r2SCAN+U predicts that chiolite-type Na5Cr3F14 has a net magnetic moment μ of 0.00 μ_B/atom. As measured, Na5Cr3F14 (chiolite) has a saturation moment per atom of 0.135 μB (4.2 K).

r2SCAN+rVV10 gives ZrSbSe4 in C2/m a formation energy per atom of -0.86 eV per atom.

DFT-r2SCAN gives ScHfRh4Si2 in Amm2 a ⟨ε2^inter⟩ (800–2500 nm) of 16.

DFT-HSE06 predicts that MnTaMoO6 in P4_2nm has a calculated energy band gap of 1.78 eV.

r2SCAN + SOC gives LiSrGaP2 in C2/m a spin splitting of the valence band of 0.00 meV, a valence-band linear Rashba/Dresselhaus spin-splitting coefficient of 0.00 eV Å, a conduction band spin-splitting energy of 0.00 meV and a spin-splitting coefficient αCB of 0.00 eV Å.

r2SCAN+rVV10 predicts that Zr2BBr2 in R-3m has an average atomic basin volume of zirconium from Bader analysis of 13.6 Å^3, an average atomic basin volume of boron from Bader analysis of 17.8 Å^3 and an average atomic basin volume of bromine from Bader analysis of 30.1 Å^3.

DFT-r2SCAN gives W2Ru5Ir in Amm2 a bulk elastic modulus of 344 GPa.

DFT-r2SCAN predicts that RhCu5 in R32 has a stiffness matrix element C11 of 264 GPa, a stiffness matrix element C12 of 158 GPa, a stiffness matrix element C13 of 114 GPa, a stiffness matrix element C33 of 300 GPa, a stiffness matrix element C44 of 43.5 GPa and a stiffness matrix element C14 of -3.3 GPa.